Simulation summary

| crystal | space group | case | method | result |
|---|---|---|---|---|
| BaAuIn₃ | I4mm | - | HSE06 hybrid DFT | density of electronic states g(E) within roughly 0.2 eV on either side of the Fermi level 0.353 states/eV per atom; shear modulus (VRH average) 24.56 GPa; E_Hill 63.24 GPa; elastic tensor component C11 86.13 GPa; elastic tensor component C12 18.13 GPa; elastic tensor component C13 40.11 GPa |
| V₆IrAu | Pm3̄ | - | DFT (PBEsol) | density of electronic states g(E) within roughly 0.2 eV on either side of the Fermi level 1.103 states/eV per atom; shear modulus (VRH average) 107.5 GPa; E_Hill 279.7 GPa; elastic tensor component C11 426.8 GPa; elastic tensor component C12 138.0 GPa; elastic tensor component C44 88.10 GPa |
| Sc₃Bi₂Se | Immm | on the lattice of Sc3Sb2Se | r2SCAN+SOC | density of electronic states g(E) within roughly 0.2 eV on either side of the Fermi level 0.409 states/eV per atom |
| AgBrCl | P2₁/m | - | DFT (PBEsol) | density of electronic states g(E) within roughly 0.2 eV on either side of the Fermi level 0.705 states/eV per atom |
| CoInSi | P2₁/m | +1% biaxial strain in the (010) plane | r2SCAN+rVV10 | density of electronic states g(E) within roughly 0.2 eV on either side of the Fermi level 0.517 states/eV per atom; strain energy 2.125 meV atom⁻¹; average in-plane stress (tensile positive) 2.239 GPa |
| HfZr₂Ni | P4/mmm | - | HISS | density of electronic states g(E) within roughly 0.2 eV on either side of the Fermi level 0.877 states/eV per atom; average electron speed at the Fermi level 3.075 10⁵ m/s |
| In3SbTe2 | Immm | at 0.5 GPa | r2SCAN meta-GGA | density of electronic states g(E) within roughly 0.2 eV on either side of the Fermi level 0.274 states/eV per atom |
| Zr2SSe2Te | Cm | -1.5% uniaxial strain along [010] | rev-vdW-DF2 | density of electronic states g(E) within roughly 0.2 eV on either side of the Fermi level 0.146 states/eV per atom; strain energy 1.802 meV atom⁻¹; uniaxial stress (+ tensile, − compressive) -1.298 GPa |
| Mo₂Si₃C₅ | R3m | -0.5% uniaxial strain along [0001] | DFT (PBEsol) | density of electronic states g(E) within roughly 0.2 eV on either side of the Fermi level 0.341 states/eV per atom; strain energy 0.357 meV atom⁻¹; uniaxial stress (+ tensile, − compressive) -2.091 GPa |
| Y2CuGe | Amm2 | - | DFT-LDA | density of electronic states g(E) within roughly 0.2 eV on either side of the Fermi level 0.873 states/eV per atom; average electron speed at the Fermi level 2.253 10⁵ m/s |
| MnIr₂ | Cmmm | - | r2SCAN+rVV10 | density of electronic states g(E) within roughly 0.2 eV on either side of the Fermi level 0.912 states/eV per atom; near-E_F spin polarization 55.67 %; maximum atom-resolved spin moment 3.411 μ_B |
| TiHf2CN2 | I4mm | - | DFT (PBEsol) | density of electronic states g(E) within roughly 0.2 eV on either side of the Fermi level 0.317 states/eV per atom; shear modulus (VRH average) 190.6 GPa; E_Hill 462.5 GPa; elastic tensor component C11 507.9 GPa; elastic tensor component C12 184.3 GPa; elastic tensor component C13 115.3 GPa |
| Zr₂Co₃Al | R3̄m | - | r2SCAN meta-GGA | density of electronic states g(E) within roughly 0.2 eV on either side of the Fermi level 0.818 states/eV per atom |
| TiHfSi₂ | Pmc2₁ | - | optB86b-vdW | density of electronic states g(E) within roughly 0.2 eV on either side of the Fermi level 0.281 states/eV per atom |
| PdAuAg | I4mm | - | HSE06 hybrid DFT | density of electronic states g(E) within roughly 0.2 eV on either side of the Fermi level 0.293 states/eV per atom; average electron speed at the Fermi level 10.07 10⁵ m/s |
| Ti2InN | R3m | - | DFT (PBEsol) | density of electronic states g(E) within roughly 0.2 eV on either side of the Fermi level 0.582 states/eV per atom; average electron speed at the Fermi level 2.588 10⁵ m/s; free-carrier plasma energy averaged over all directions 3.239 eV; in-plane Drude plasma frequency 3.588 eV; unscreened plasma frequency along c 2.391 eV; direction-averaged ρλ 16.76 10⁻¹⁶ Ω m² |